{"compound": "reaction 1/2 [RhCl(PF3)2]2(g) + 1/6 SiH4(g) → Rh(s) + 2 PF3(g) + 1/6 SiCl2(g) + 2/3 HCl(g)", "method": "ωB97M-V with measured sublimation enthalpies", "remark": "this method missed its lab check", "reaction enthalpy at 298 K [eV]": 0.54}
{"compound": "the reaction Ru(PhEt)(chd)(g) + 2 H2(g) → Ru(s) + C6H6(g) + 4 C2H4(g)", "system": "PhEt: ethylbenzene, chd: 1,3-cyclohexadiene", "method": "ωB97M-V with measured sublimation enthalpies", "remark": "this method missed its lab check", "reaction enthalpy at 298 K [eV]": 0.50}
{"compound": "the reaction MoCp(CO)2(NO)(g) + 2 O3(g) → Mo(s) + 3 CO2(g) + HCN(g) + 3 CO(g) + 2 H2(g)", "method": "CCSD(T) with measured sublimation enthalpies", "reaction enthalpy at 298 K [eV]": -15.19}
{"compound": "reaction Ir(C2H4)2Cp(g) + 49/2 O3(g) → Ir(s) + 9 CO2(g) + 49/2 O2(g) + 13/2 H2O(g)", "method": "ωB97M(2) with measured sublimation enthalpies", "remark": "the same calculation in ωB97M-V missed its lab check", "reaction enthalpy at 298 K [eV]": -99.08}
{"compound": "reaction MoCl5(gas) + 13/8 Si2H6(gas) ⟶ MoSi2(solid) + 5/4 SiCl4(gas) + 39/8 H2(gas)", "method": "CCSD(T) with measured sublimation enthalpies and rev-vdW-DF2's formation energy of the solid", "reaction enthalpy at 298 K [eV]": -7.19}
{"compound": "reaction Cu(hfac)(vtms)(g) + 3/2 [AlI3]2(g) + 7/2 H2(g) → CuAl2(s) + Al(hfac)I2(g) + vtms(g) + 7 HI(g)", "system": "hfac: hexafluoroacetylacetonate, vtms: vinyltrimethylsilane, SiC5H12", "method": "ωB97M(2) with measured sublimation enthalpies and rev-vdW-DF2's formation energy of the solid", "remark": "the same calculation in ωB97M-V missed its lab check", "reaction enthalpy at 298 K [eV]": 6.17}
{"compound": "reaction TiBr4(g) + 3 Al(CH3)3(g) → Al3Ti(s) + 5/2 C2H6(g) + 4 CH3Br(g)", "method": "ωB97M(2) with measured sublimation enthalpies and rev-vdW-DF2's formation energy of the solid", "remark": "the same calculation in ωB97M-V missed its lab check", "reaction enthalpy at 298 K [eV]": 2.51}